Calculated properties

| crystal | space group | theory | result | experimental value |
|---|---|---|---|---|
| α-MnAs | P63/mmc | r2SCAN+D4 | lattice parameter along the a axis 3.731 angstrom; length of lattice vector c 5.673 angstrom | a = 3.725, c = 5.713 Å (NiAs type, X-ray diffraction) |
| chalcopyrite CdGeAs₂ | - | vdW-DF2 | lattice parameter along the a axis 6.249 angstrom; length of lattice vector c 11.859 angstrom | a = 5.943, c = 11.217 Å (chalcopyrite, 298 K) |
| rock-salt ThN | - | PBE | lattice parameter along the a axis 5.173 angstrom | a = 5.159 Å (NaCl type, 298 K, melted, up to 1.2% oxygen impurity, Debye-Scherrer X-ray diffraction) |
| 2H-WSe₂ | P6₃/mmc, hexagonal | r2SCAN+D3 | lattice parameter along the a axis 3.297 angstrom; length of lattice vector c 13.076 angstrom | a = 3.3 Å |